Simulation summary

amorphous InGaZnO_x (In/Ga/Zn molar ratio 1/1/4), O atom (bonded to 1 Ga and 3 Zn; 2.87 Å from the defect) at an O vacancy holding one H (charge +1; as H on metal; the missing O was bonded to 2 Ga and 1 Zn; nearest metals Zn at 1.9 Å, Ga at 1.9 Å, Ga at 1.9 Å, Ga at 3.2 Å and Ga at 3.4 Å) | HSE06 on r2SCAN geometries (remark: such values missed their lab check; a learned potential made the glass) | ¹⁷O NMR quadrupolar coupling parameter C_Q: -3.15 MHz
amorphous InGaZnO_x (In/Ga/Zn molar ratio 1/3/2), O atom (neighbours Ga at 1.85 Å (which has 4 O), Ga at 1.86 Å (4 O), In at 2.30 Å (6 O); 2.38 Å from the defect) at an O vacancy (charge 0; the missing O was bonded to 1 In and 3 Ga; nearest metals Ga at 1.4 Å, Ga at 1.5 Å, Ga at 2.4 Å, In at 2.4 Å and Ga at 3.2 Å) | LAK ΔSCF on r2SCAN geometries (remark: not checked against measurements; a learned potential made the glass) | EB(O 1s) − ⟨EB(O 1s, defect-free film)⟩: 0.68 eV
Ti5Si3(0001) slab, Si/Ti-terminated, with adsorbed atomic Cl | detailed balance with unit sticking on RPBE//rev-vdW-DF2 (remark: the same calculation in rev-vdW-DF2 missed its lab check on binding energies; its magnetic state may differ from rev-vdW-DF2's; the program warned about an electronic state) | log10(kd/s⁻¹) for desorption at 200 °C: -32.2 | log10(kd/s⁻¹) for desorption at 300 °C: -24.1 | log10(kd/s⁻¹) for desorption at 400 °C: -18.3
2H-WS2 (P63/mmc) with Nb on 3.12% of the W sites (5.7×10²⁰ cm⁻³), bulk layered crystal, periodic array of neutral dopants, at the undoped r2SCAN+rVV10 lattice, no spin-orbit coupling | LAK on r2SCAN+rVV10 geometries (remark: the same calculation in HSE06 missed its lab check) | calculated hole-induced band gap change in the pristine host (jellium model, equal carrier density): 0.003 eV | hole optical mass in the jellium-doped pure host at equal carrier density: 0.744 mₑ | bare plasma energy of the undoped host with the same number of holes in jellium: 1.03 eV